First-principles data

When a neutral O vacancy in BaLa2In2O7 (space group P42/mnm) is calculated with HSE06, the change in net spin moment caused by a single vacancy is 0.00 μ_B.
When the BaSnSeS (100) surface (space group P2₁/c) is calculated with r2SCAN+rVV10, the surface energy γ is 0.43 J/m2.
When MgCrO4 (space group R-3c) is calculated with r2SCAN, the theoretical density is 2.84 g/cm^3, the formation energy ΔE_cp relative to the most competing phases is 28 meV per atom and the E_coh per atom is 5.01 eV per atom.
When the titanium ruthenium oxide Ti₂₃RuO₄₈ (space group Cm) is calculated with r2SCAN+U (remark: the magnetic order is undecided), the largest atom-resolved magnetic moment is 1.08 μ_B, the J_s is 0.03 T and the ferromagnetic stabilization energy relative to the lowest competing magnetic order is 0.0 meV per magnetic atom.
We ran r2SCAN on intermetallic Ba₃Ag₈ (space group Immm) and found that its E_form is -0.22 eV per atom.
When the (10-11) face of lutetium indium zirconium nitride Lu₂₇In₇ZrN₃₅ (space group R3) is calculated with r2SCAN, the surface energy γ is 1.93 J/m2.
When the zinc vanadium oxide Zn₂VO₄ (space group Imma) is calculated with r2SCAN+U, the average volume per atom is 10.6 A^3/atom.
We ran HSE06 with spin-orbit coupling on MgGeP₂ (space group I-42d) and found that its HSE06 direct–fundamental gap difference including SOC is 0.00 eV and its HSE06 band gap reduction due to spin-orbit coupling is 0.01 eV.
We ran r2SCAN+rVV10 on the (011) surface of BaCa2Ru2O7 (space group Cmc21) and found that its surface energy γ is 1.26 J/m2.
We ran r2SCAN on the La₈Ta₆WSiO₃₂ (100) surface (space group P1) and found that its surface energy γ is 0.84 J/m2.
When intermetallic Mg₂PdCu (space group Fm-3m) is calculated with r2SCAN, the average volume per atom is 15.5 A^3/atom.
When Ni₆SiTe₂ (space group I4mm) is calculated with r2SCAN, the average volume per atom is 14.1 A^3/atom.